Computed values

| formula | case | functional | remark | log10 of the net rate per site in s⁻¹, ignoring competing reactions (150 °C) | log10 of the net rate per site in s⁻¹, ignoring competing reactions (250 °C) | log10 of the net rate per site in s⁻¹, ignoring competing reactions (350 °C) | log10 of the net rate per site in s⁻¹, ignoring competing reactions (450 °C) |
|---|---|---|---|---|---|---|---|
| amorphous HfO2 with 6.7 OH per nm² | reaction O-H* + SiH3(nBu) → O-SiH2(nBu)* + H2 (SiH3(nBu) = butylsilane), 1.19 nm² cell, gas at 10 Pa | transition-state theory on rev-vdW-DF2//r2SCAN+rVV10 | this method missed its lab check on sticking probabilities; a lower path may exist; one patch of a glass that a learned potential made | -8.0 | -6.9 | -6.2 | -5.6 |